Calculated properties

## hexagonal La2O3 (space group P-3m1), Ge on La's site next to Si on La's site, charge +1, spin 1/2, about C1 symmetry, nucleus: La with 7 O at 2.31 to 3.01 Å, 4.88 Å from the atom with the most spin
PBEsol on HSE06 geometries results
remark: this charge is never the stable one; the isotropic part lacks core polarization
¹³⁹La isotropic hyperfine coupling constant: 18.2 MHz
anisotropic ¹³⁹La hyperfine coupling constant b (A∥ = a + 2b): 2.83 MHz